Computed values

r2SCAN+SOC predicts that the orthorhombic Cu5In(100) surface (No. 65) (slab thickness = 3.8 Å) has a γ_surf of 1.3 J m⁻².
r²SCAN predicts that the monoclinic Ag4Cu(001) surface (No. 15) (slab thickness = 4.6 Å) (remark: doubtful) has a near-Fermi-level density of states (DOS, window half-width ≈ 0.2 eV) of 0.254 states/eV per atom.
r²SCAN predicts that rhombohedral ScIn3GaN5 (No. 160) has a theoretical minimum direct band gap of 0.773 eV.
sX-LDA gives Zr substituting for Ta (site 2 of 2) in SrTa4O11 (P6322) (1 in 8) a theoretical highest occupied to lowest unoccupied eigenvalue gap of 2.280 eV, a total spin moment per cell of 1 Bohr magnetons and a largest local spin magnetic moment μ_spin of 0.517 Bohr magnetons.
HSE06 predicts that a neutral gallium-on-aluminum antisite (site 1 of 2) in monoclinic InGa4Al2N7 (No. 8) (42-atom host supercell) has a theoretical maximum gap around the Fermi energy of 2.208 eV and a theoretical highest occupied to lowest unoccupied eigenvalue gap of 2.208 eV.
r²SCAN gives the (100) surface of TbAg2Si2 (I4/mmm) (4.1 Å film) a near-Fermi-level density of states (DOS, window half-width ≈ 0.2 eV) of 0.849 states/eV per atom, a near-EF spin polarization of -66.22 % and a largest local spin magnetic moment μ_spin of 5.957 Bohr magnetons.
optB88-vdW gives an atomically thin sheet of triclinic NbSeSI2 (No. 2) (2-layer) an electron affinity of 3.9 eV.
HSE06 predicts that Sr2PdGe2 (C2/m) (remark: doubtful: it includes the strain energy of another functional's geometry) has a formation enthalpy of -0.7 eV/atom.
PBEsol predicts that the (010) surface of K2HOBr (P21/m) (4.2 Å film) has a γ_surf of 0.2 J m⁻².
SOGGA gives substitutional indium on the manganese site (6-fold site) in rhombohedral Mn2HfSnO6 (No. 146) (sublattice concentration 1/8) (remark: doubtful: the moment doesn't fit the electron count, so bands are partly filled on this k-mesh) a theoretical maximum gap around the Fermi energy of 0.774 eV and a theoretical highest occupied to lowest unoccupied eigenvalue gap of 0.000 eV.
HSEsol predicts that orthorhombic AgCu2PS4 (No. 31) has an E_onset (α = 10 μm⁻¹) of 3.250 eV, a reflectance at 589 nm of 22.84 %, an index of refraction at 589 nm of 2.831, an extinction coefficient at 589 nm of 0.000, an index of refraction at 193 nm of 2.390 and an extinction coefficient at 193 nm of 1.217.
TPSS predicts that substitutional boron on the phosphorus site in hexagonal MgNiP (No. 194) (sublattice concentration 1/8) (remark: doubtful: it includes the strain energy of another functional's geometry) has a ΔE_sub of 1.9 eV.
PBEsol predicts that the rhombohedral Hf2ZnC(11-20) surface (No. 166) (slab thickness = 9.7 Å) has a near-Fermi-level density of states (DOS, window half-width ≈ 0.2 eV) of 0.668 states/eV per atom.
r2SCAN+D3(BJ) gives the hexagonal SrMgGa4(11-20) surface (No. 187) (slab thickness = 6.6 Å) a work function Φ of 3.4 eV.
LDA gives NiPdCu4Zn6 (I4/mmm) a near-Fermi-level density of states (DOS, window half-width ≈ 0.4 eV) of 0.312 states/eV per atom.
HSE12s predicts that a neutral niobium-on-mercury antisite in trigonal Hg2NbF6 (No. 162) (27-atom host supercell) has a near-Fermi-level density of states (DOS, window half-width ≈ 0.4 eV) of 0.160 states/eV per atom.
r²SCAN gives a neutral Si-on-Se antisite (4-fold site) in ZrTiSi2Se2 (P4mm) (24-atom cell, from the pure elements) a ΔEf of 2.3 eV.
PBEsol predicts that a neutral platinum-on-nickel antisite (next to 4 Ni and 8 Pt) in monoclinic MoPt4Ni3 (No. 12) (32-atom host supercell) (remark: doubtful: it relaxed to a cell whose proportions differ from the given one's by over 8%) has a near-Fermi-level density of states (DOS, window half-width ≈ 0.4 eV) of 1.304 states/eV per atom, a near-EF spin polarization of -6.89 %, a total spin moment per cell of 1.822 Bohr magnetons and a largest local spin magnetic moment μ_spin of 0.260 Bohr magnetons.
HISS predicts that an atomically thin sheet of monoclinic PtV2Te6 (No. 12) (2-layer) has a total magnetic moment per atom of 0.3 μB/atom.
r2SCAN+SOC gives HfZr2AlC (Cmc21) a theoretical electronic band gap of 0.0 eV.
PBEsol predicts that substitutional tungsten on the vanadium site in L10 VRh (sublattice concentration 1/16) has a ΔE_sub of 0.4 eV.
r²SCAN predicts that As substituting for Se in YAgSSe (P21) (1 in 8) has a ΔE_sub of 2.3 eV.
mBEEF predicts that a neutral hafnium-on-vanadium antisite in trigonal Hf5VC2N4 (No. 156) (48-atom supercell, referenced to the pure elements) (remark: doubtful: it includes the strain energy of another functional's geometry) has a ΔEf of -1.9 eV.
HSE06 gives Y3PdIn2Al3 (P-62m) a near-Fermi-level density of states (DOS, window half-width ≈ 0.2 eV) of 0.245 states/eV per atom.